PbBi2O6 [P-31m, trigonal] was studied in HSE06, where its effective mass of electrons equals 0.37 mₑ.

ScBi3Sb2Se9 [P3m1, trigonal] was studied in vdW-DF2, where its effective mass of electrons equals 0.20 mₑ.

P4S9 [P21/c] (-1% uniaxial strain along [100]) was studied in HSE06+D3(BJ) (remark: doubtful: the k-points may have missed a band edge, or a crossing of bands), where its effective mass of electrons equals 1.20 mₑ.

Within r2SCAN+D3(BJ), Bi7SbSe12 [Pm, monoclinic] is found to have an effective mass of electrons of 0.41 mₑ.